HSE06 (relaxed in HSE06) predicts that N on O's site in amorphous InGaZnO4 (cooled at 270 K/ps) (at an O site originally bonded to Zn at 1.87 Å, Zn at 1.98 Å, In at 2.08 Å, In at 2.22 Å) (remark: a learned potential made the glass; not checked against measurements, and a related check on crystals missed; one site in one model) has a ΔE_rxn of O vacancy filling (½N2 reference, charge 0 → -1, EF = EC, negative when favored) of 0.26 eV and a ΔE_rxn of O vacancy filling (½N2 reference, charge +2 → -1, EF = EC, negative when favored) of -0.49 eV.